Computed values

When the (0001) surface of Ba3GaN3 (P63/m) is calculated with r2SCAN+rVV10, the IP is 2.89 eV.
We ran r2SCAN+rVV10 on the (001) surface of V5Te6 (C2/m) and found that its surface energy per unit area is 0.43 J m⁻².
When the (311) surface of Ta3WNi2N (Fd-3m) (NM calculation) is calculated with r2SCAN meta-GGA, the surface energy per unit area is 3.21 J m⁻².
When Cs2La4IrSi11 (P-6m2) is calculated with r2SCAN meta-GGA, the magnetization M is 0.00 μB per atom.
We ran r2SCAN meta-GGA on SrLaAlTaO5N (Imm2) and found that its density ρ is 7.27 g/cm3 and its cohesive energy Ec is 6.72 eV per atom.
We ran r2SCAN meta-GGA on La3PTe2 (Immm) and found that its E_surf for the lowest-energy termination of the most easily formed face is 0.46 J m⁻² and its work function of the most stable termination of the lowest-energy surface is 2.72 eV.
When the (111) surface of Cu6InO8 (Fm-3m) (slab: large) is calculated with r2SCAN meta-GGA, the r²SCAN adsorption energy of F is 0.10 eV.
When the (110) surface of π-SnSe is calculated with r2SCAN+rVV10, the surface energy per unit area is 0.36 J m⁻².
When neutral V_Fe in FeNi2Pt3 (Cmmm) is calculated with r2SCAN meta-GGA, the vacancy-induced change in total magnetic moment is -3.45 μ_B.
We ran r2SCAN meta-GGA on Pd2CuB (Pnma) and found that its volume per atom is 11.9 Å^3/atom.
We ran r2SCAN meta-GGA on Re4Ru12Si16H (R3) (NM calculation) and found that its density ρ is 9.42 g/cm3, its cohesive energy Ec is 6.06 eV per atom and its DOS at the Fermi level is 0.38 per eV per atom.
We ran r2SCAN meta-GGA on Ti3Ta18Nb3Hg5Cd (Cm) and found that its magnetization M is 0.00 μB per atom.
We ran r2SCANh on PtGe11O24 (C2/c) and found that its volume per atom is 9.2 Å^3/atom.
We ran HSE06 hybrid DFT on NH4Rb4Mn2Cl9 (I-4m2) and found that its calculated band gap Eg is 5.21 eV.
We ran HSE06 hybrid DFT on RaCu2ThS4 (P2_1) and found that its calculated band gap Eg is 2.62 eV.
When Ti3Ir2AlO (Fd-3m) is calculated with DFT (PBEsol), the formation enthalpy is -1.42 eV per atom.